First-principles data

initially bare Cu(110), after adsorbing 5.6 O per nm², 0.72 nm² cell | r2SCAN+rVV10 (remark: a rebuilt layer, which a real surface needn't reach; from a provisional projection) | mean O-Cu ICOHP for added oxygen bonded to 4 Cu -2.30 eV | average O–Cu ICOBI of added O atoms coordinated to 4 Cu 0.28